With MACE-MPA-0 (machine-learned potential), we obtain for TaNbCo₄ (space group F4̄3m) (remark: without LO-TO splitting) a maximum zone-center phonon frequency (no LO-TO splitting) of 324 1/cm.
With GGA-PBEsol, we obtain for TiZr₃C₃ (space group R3m) a cell volume per atom of 13.9 A^3/atom.
With r²SCAN, we obtain for Ru₂PtPdNi₄ (space group Pmm2) (-2% biaxial strain parallel to (010)) a lattice parameter along the a axis of 3.608 Å, a unit-cell parameter b of 3.835 Å, a lattice parameter c of 7.111 Å, a density of 12.46 g/cm3, an average nearest-neighbor distance of 2.485 Å and a shortest Ni–X distance (X in the first shell) of 2.425 Å.
Calculations on BaLa₂Ir (space group R3̄m) (-0.5% biaxial strain parallel to (0001)) with r²SCAN (remark: doubtful) yield an average band velocity magnitude at EF of 3.111 10⁵ m/s.